Calculated properties

Q: What does RPBE//rev-vdW-DF2 give for Al(CH3) adsorbates on η2-CuAl(001) with Al/Cu termination, b < c < a axis convention (1.23 nm² cell) (remark: not checked against measurements; lies above a mixture of thinner and denser layers in rev-vdW-DF2)?
A: The integral formation energy per adsorbate at 4.1 nm⁻², Al(s)/CH4(g)/H2(g) references is 0.32 eV.

Task: estimate the rev-vdW-DF2 result for an adlayer of NH2 on Al-terminated NiAl(100) (1.0 nm² cell) (remark: not checked against measurements).
Answer: E_f per adsorbate at 1.0 nm⁻² (average, referenced to NH3(g) and H2(g)) -1.77 eV, E_f per adsorbate at 4.0 nm⁻² (average, referenced to NH3(g) and H2(g)) -1.57 eV, E_f per adsorbate at 6.0 nm⁻² (average, referenced to NH3(g) and H2(g)) -1.42 eV, E_f per adsorbate at 8.0 nm⁻² (average, referenced to NH3(g) and H2(g)) -1.29 eV, E_f per adsorbate at 10.0 nm⁻² (average, referenced to NH3(g) and H2(g)) -1.17 eV and E_f per adsorbate at 12.1 nm⁻² (average, referenced to NH3(g) and H2(g)) -1.07 eV

Task: estimate the RPBE//rev-vdW-DF2 result for an adlayer of MoCp on Si-terminated Mo5Si3(110) (1.68 nm² cell) (remark: not checked against measurements).
Answer: integral formation energy per adsorbate at 0.6 nm⁻², Mo(s)/CH4(g)/H2(g) references 5.39 eV, integral formation energy per adsorbate at 1.2 nm⁻², Mo(s)/CH4(g)/H2(g) references 5.41 eV, integral formation energy per adsorbate at 1.8 nm⁻², Mo(s)/CH4(g)/H2(g) references 5.53 eV, integral formation energy per adsorbate at 2.4 nm⁻², Mo(s)/CH4(g)/H2(g) references 5.64 eV, integral formation energy per adsorbate at 3.0 nm⁻², Mo(s)/CH4(g)/H2(g) references 5.93 eV and integral formation energy per adsorbate at 3.6 nm⁻², Mo(s)/CH4(g)/H2(g) references 6.38 eV

Task: estimate the rev-vdW-DF2 result for an adlayer of MeCp on Ir(100) (1.19 nm² cell) (remark: not checked against measurements).
Answer: E_f per adsorbate at 0.8 nm⁻² (average, referenced to CH4(g) and H2(g)) 3.30 eV, E_f per adsorbate at 1.7 nm⁻² (average, referenced to CH4(g) and H2(g)) 3.35 eV, E_f per adsorbate at 2.5 nm⁻² (average, referenced to CH4(g) and H2(g)) 3.57 eV and E_f per adsorbate at 3.4 nm⁻² (average, referenced to CH4(g) and H2(g)) 3.89 eV

Task: estimate the r2SCAN+rVV10//rev-vdW-DF2 result for adsorbed NH2 on the Si/Ti-terminated (0001) surface of Ti5Si3 (1.44 nm² cell) (remark: not checked against measurements; the surface itself rearranges; run without spin, with rev-vdW-DF2's change with spin added).
Answer: E_f per adsorbate at 14.6 nm⁻² (average, referenced to NH3(g) and H2(g)) -0.30 eV

Q: What does rev-vdW-DF2 give for layer of O adatoms on the (100) surface of Rh (1.16 nm² cell) (remark: the surface itself rearranges; may be far too high, as forms that rebuild the surface were set aside)?
A: The mean energy of formation per adsorbate from O2(g) at 13.8 per nm² is -1.53 eV, the mean energy of formation per adsorbate from O2(g) at 16.3 per nm² is -1.37 eV and the mean energy of formation per adsorbate from O2(g) at 17.2 per nm² is -1.25 eV.

Task: estimate the rev-vdW-DF2 result for an adlayer of atomic Ni on Ni/Si-terminated NiSi(010) (axes b < a < c) (1.16 nm² cell) (remark: not checked against measurements).
Answer: E_f per adsorbate at 0.9 nm⁻² (average, referenced to bulk Ni) -0.43 eV